crystal	space group	system	functional	remark	result
wurtzite AlN	P63mc	O on N's site next to O on N's site, in its lowest form at each charge	DD-r²SCAN	not checked against measurements	algebraically smallest eigenvalue of P_ij, the elastic dipole tensor, in the 0 charge state (positive if the crystal expands) -1.5 eV; second-largest principal component of the elastic dipole tensor for charge state 0 (positive if the defect expands the lattice) 3.8 eV; P_1 in the 0 charge state (elastic dipole principal values ordered P_1 ≥ P_2 ≥ P_3, positive for dilatation of the crystal) 18.8 eV
4H-SiC	-	Ni_Si defect, lowest-energy structure taken separately for each charge	DD-r²SCAN	not checked against measurements	lowest diagonal component of the elastic dipole tensor in its principal axes, for charge state -1 and a Fermi level at the valence band edge (positive if it swells the crystal) 3.0 eV; elastic dipole tensor, middle principal component, q = -1, E_F at VBM, positive if the defect expands the lattice 3.0 eV; highest principal component of the elastic dipole tensor, P_max (charge state -1, Fermi level at the valence band maximum, positive for expansion of the host) 7.5 eV
monoclinic ZrO2	-	Cr_Zr defect, lowest-energy structure taken separately for each charge	r2SCAN	the supercell may bias an open shell's anisotropy; not checked against measurements	algebraically smallest eigenvalue of P_ij, the elastic dipole tensor, in the 0 charge state (positive if the crystal expands) -14.2 eV; second-largest principal component of the elastic dipole tensor for charge state 0 (positive if the defect expands the lattice) -5.4 eV; P_1 in the 0 charge state (elastic dipole principal values ordered P_1 ≥ P_2 ≥ P_3, positive for dilatation of the crystal) 0.6 eV
theta-Al2O3	C2/m, No. 12	V_O defect, lowest-energy structure taken separately for each charge	DD-r²SCAN	not checked against measurements	lowest diagonal component of the elastic dipole tensor in its principal axes, for charge state +2 and a Fermi level at the valence band edge (positive if it swells the crystal) -1.0 eV; elastic dipole tensor, middle principal component, q = +2, E_F at VBM, positive if the defect expands the lattice -0.3 eV; highest principal component of the elastic dipole tensor, P_max (charge state +2, Fermi level at the valence band maximum, positive for expansion of the host) 11.1 eV
diamond cubic Si	Fd-3m, No. 227	Cr_i-B_Si pair, lowest-energy structure taken separately for each charge	r2SCAN	-	lowest diagonal component of the elastic dipole tensor in its principal axes, for charge state +1 and a Fermi level at the valence band edge (positive if it swells the crystal) -8.5 eV; elastic dipole tensor, middle principal component, q = +1, E_F at VBM, positive if the defect expands the lattice -5.0 eV; highest principal component of the elastic dipole tensor, P_max (charge state +1, Fermi level at the valence band maximum, positive for expansion of the host) -3.4 eV
wurtzite GaN	P6_3mc, No. 186	O_N defect, lowest-energy structure taken separately for each charge	r2SCAN	not checked against measurements	lowest diagonal component of the elastic dipole tensor in its principal axes, for charge state +1 and a Fermi level at the valence band edge (positive if it swells the crystal) -1.2 eV; elastic dipole tensor, middle principal component, q = +1, E_F at VBM, positive if the defect expands the lattice 2.2 eV; highest principal component of the elastic dipole tensor, P_max (charge state +1, Fermi level at the valence band maximum, positive for expansion of the host) 2.2 eV
bixbyite In2O3	Ia-3	Si on In's site next to interstitial O, in its lowest form at each charge	DD-r²SCAN	not checked against measurements	lowest diagonal component of the elastic dipole tensor in its principal axes, for charge state -1 and a Fermi level at the valence band edge (positive if it swells the crystal) -2.1 eV; elastic dipole tensor, middle principal component, q = -1, E_F at VBM, positive if the defect expands the lattice 2.4 eV; highest principal component of the elastic dipole tensor, P_max (charge state -1, Fermi level at the valence band maximum, positive for expansion of the host) 19.2 eV
alpha-quartz SiO2	P3_221, No. 154	Sn_Si defect, lowest-energy structure taken separately for each charge	HSE06	not checked against measurements	algebraically smallest eigenvalue of P_ij, the elastic dipole tensor, in the 0 charge state (positive if the crystal expands) -0.5 eV; second-largest principal component of the elastic dipole tensor for charge state 0 (positive if the defect expands the lattice) 2.6 eV; P_1 in the 0 charge state (elastic dipole principal values ordered P_1 ≥ P_2 ≥ P_3, positive for dilatation of the crystal) 5.9 eV
zinc blende InP	-	V_In-B_In pair, minimum-energy geometry along the jump path	r2SCAN	this method missed its lab check	lowest diagonal component of the elastic dipole tensor in its principal axes, for charge state -3 and a Fermi level at the valence band edge (positive if it swells the crystal) -24.9 eV; elastic dipole tensor, middle principal component, q = -3, E_F at VBM, positive if the defect expands the lattice -23.8 eV; highest principal component of the elastic dipole tensor, P_max (charge state -3, Fermi level at the valence band maximum, positive for expansion of the host) -20.2 eV
bixbyite Y2O3	-	H_i-N_O pair, lowest-energy structure taken separately for each charge	HSE06	not checked against measurements	algebraically smallest eigenvalue of P_ij, the elastic dipole tensor, in the 0 charge state (positive if the crystal expands) 0.6 eV; second-largest principal component of the elastic dipole tensor for charge state 0 (positive if the defect expands the lattice) 3.1 eV; P_1 in the 0 charge state (elastic dipole principal values ordered P_1 ≥ P_2 ≥ P_3, positive for dilatation of the crystal) 6.4 eV
orthorhombic NiSi	Pnma, No. 62	Zr_Ni defect	r2SCAN	not checked against measurements	P_min, lowest principal value of the elastic dipole tensor P_ij (P > 0 for expansion) 16.2 eV; intermediate eigenvalue of the elastic dipole tensor (positive for lattice expansion) 18.1 eV; maximum eigenvalue of the elastic dipole tensor P_ij (positive = expansive) 20.8 eV
ZrHfO4	Pc, No. 7	V_O-Si_Hf pair, chemically ordered alloy, most stable configuration at every charge state	r2SCAN	not checked against measurements	lowest diagonal component of the elastic dipole tensor in its principal axes, for charge state +2 and a Fermi level at the valence band edge (positive if it swells the crystal) -10.3 eV; elastic dipole tensor, middle principal component, q = +2, E_F at VBM, positive if the defect expands the lattice -5.0 eV; highest principal component of the elastic dipole tensor, P_max (charge state +2, Fermi level at the valence band maximum, positive for expansion of the host) 2.7 eV
ZnGaInO4	P2/m, No. 10	V_In-Si_Ga pair, chemically ordered cations, lowest-energy relaxed structure in each charge state	DD-r²SCAN	not checked against measurements	lowest diagonal component of the elastic dipole tensor in its principal axes, for charge state -2 and a Fermi level at the valence band edge (positive if it swells the crystal) -6.7 eV; elastic dipole tensor, middle principal component, q = -2, E_F at VBM, positive if the defect expands the lattice -5.3 eV; highest principal component of the elastic dipole tensor, P_max (charge state -2, Fermi level at the valence band maximum, positive for expansion of the host) -0.3 eV
Nb	Im-3m, No. 229	F_i defect, minimum-energy geometry along the jump path	r2SCAN	the same calculation in PBEsol missed its lab check	P_min, lowest principal value of the elastic dipole tensor P_ij (P > 0 for expansion) 9.9 eV; intermediate eigenvalue of the elastic dipole tensor (positive for lattice expansion) 9.9 eV; maximum eigenvalue of the elastic dipole tensor P_ij (positive = expansive) 15.8 eV
monoclinic HfO2	P21/c	F on O's site next to F on O's site, in its lowest form at each charge	r2SCAN	not checked against measurements	algebraically smallest eigenvalue of P_ij, the elastic dipole tensor, in the 0 charge state (positive if the crystal expands) -8.5 eV; second-largest principal component of the elastic dipole tensor for charge state 0 (positive if the defect expands the lattice) 0.6 eV; P_1 in the 0 charge state (elastic dipole principal values ordered P_1 ≥ P_2 ≥ P_3, positive for dilatation of the crystal) 2.3 eV
diamond-cubic Ge	Fd-3m	P on Ge's site next to interstitial O, in its lowest form at each charge	DD-r²SCAN	-	lowest diagonal component of the elastic dipole tensor in its principal axes, for charge state +1 and a Fermi level at the valence band edge (positive if it swells the crystal) 0.1 eV; elastic dipole tensor, middle principal component, q = +1, E_F at VBM, positive if the defect expands the lattice 0.5 eV; highest principal component of the elastic dipole tensor, P_max (charge state +1, Fermi level at the valence band maximum, positive for expansion of the host) 13.6 eV
beta-Si3N4	P6_3/m, No. 176	O_i-O_N pair, lowest-energy structure taken separately for each charge	r2SCAN	the supercell may bias an open shell's anisotropy; not checked against measurements	algebraically smallest eigenvalue of P_ij, the elastic dipole tensor, in the 0 charge state (positive if the crystal expands) -0.7 eV; second-largest principal component of the elastic dipole tensor for charge state 0 (positive if the defect expands the lattice) 6.0 eV; P_1 in the 0 charge state (elastic dipole principal values ordered P_1 ≥ P_2 ≥ P_3, positive for dilatation of the crystal) 8.2 eV
beta-Ga2O3	C2/m	Pt on Ga's site, in its lowest form at each charge	r2SCAN	not checked against measurements	lowest diagonal component of the elastic dipole tensor in its principal axes, for charge state +1 and a Fermi level at the valence band edge (positive if it swells the crystal) 1.6 eV; elastic dipole tensor, middle principal component, q = +1, E_F at VBM, positive if the defect expands the lattice 4.0 eV; highest principal component of the elastic dipole tensor, P_max (charge state +1, Fermi level at the valence band maximum, positive for expansion of the host) 5.1 eV
hexagonal GeO2	-	C_i defect, minimum-energy geometry along the jump path	PBEsol	a rival form or path lies close; not checked against measurements	algebraically smallest eigenvalue of P_ij, the elastic dipole tensor, in the 0 charge state (positive if the crystal expands) 0.7 eV; second-largest principal component of the elastic dipole tensor for charge state 0 (positive if the defect expands the lattice) 5.1 eV; P_1 in the 0 charge state (elastic dipole principal values ordered P_1 ≥ P_2 ≥ P_3, positive for dilatation of the crystal) 7.0 eV
rock salt MgO	-	C_i defect, minimum-energy geometry along the jump path	r2SCAN	the supercell may bias an open shell's anisotropy; not checked against measurements	algebraically smallest eigenvalue of P_ij, the elastic dipole tensor, in the 0 charge state (positive if the crystal expands) 15.8 eV; second-largest principal component of the elastic dipole tensor for charge state 0 (positive if the defect expands the lattice) 15.8 eV; P_1 in the 0 charge state (elastic dipole principal values ordered P_1 ≥ P_2 ≥ P_3, positive for dilatation of the crystal) 24.5 eV
fluorite-type CoSi2	Fm-3m	Pd on Co's site next to a vacancy of Co, in the lowest form on its migration path	PBEsol	not checked against measurements	P_min, lowest principal value of the elastic dipole tensor P_ij (P > 0 for expansion) 2.6 eV; intermediate eigenvalue of the elastic dipole tensor (positive for lattice expansion) 4.2 eV; maximum eigenvalue of the elastic dipole tensor P_ij (positive = expansive) 4.6 eV
diamond (C)	-	Al_C defect, lowest-energy structure taken separately for each charge	HSE06	-	lowest diagonal component of the elastic dipole tensor in its principal axes, for charge state +1 and a Fermi level at the valence band edge (positive if it swells the crystal) 26.5 eV; elastic dipole tensor, middle principal component, q = +1, E_F at VBM, positive if the defect expands the lattice 26.5 eV; highest principal component of the elastic dipole tensor, P_max (charge state +1, Fermi level at the valence band maximum, positive for expansion of the host) 35.5 eV
zircon-type HfSiO4	-	V_O-F_O pair, lowest-energy structure taken separately for each charge	HSE06	not checked against measurements	lowest diagonal component of the elastic dipole tensor in its principal axes, for charge state +1 and a Fermi level at the valence band edge (positive if it swells the crystal) -8.4 eV; elastic dipole tensor, middle principal component, q = +1, E_F at VBM, positive if the defect expands the lattice -3.6 eV; highest principal component of the elastic dipole tensor, P_max (charge state +1, Fermi level at the valence band maximum, positive for expansion of the host) -0.1 eV
sinoite (Si2N2O)	-	P_i defect, minimum-energy geometry along the jump path	r2SCAN	not checked against measurements	lowest diagonal component of the elastic dipole tensor in its principal axes, for charge state -1 and a Fermi level at the valence band edge (positive if it swells the crystal) 5.1 eV; elastic dipole tensor, middle principal component, q = -1, E_F at VBM, positive if the defect expands the lattice 10.5 eV; highest principal component of the elastic dipole tensor, P_max (charge state -1, Fermi level at the valence band maximum, positive for expansion of the host) 21.6 eV
wurtzite ZnO	P63mc	vacancy of O next to a vacancy of O, in its lowest form at each charge	HSE06	not checked against measurements	lowest diagonal component of the elastic dipole tensor in its principal axes, for charge state +2 and a Fermi level at the valence band edge (positive if it swells the crystal) 3.4 eV; elastic dipole tensor, middle principal component, q = +2, E_F at VBM, positive if the defect expands the lattice 6.0 eV; highest principal component of the elastic dipole tensor, P_max (charge state +2, Fermi level at the valence band maximum, positive for expansion of the host) 9.1 eV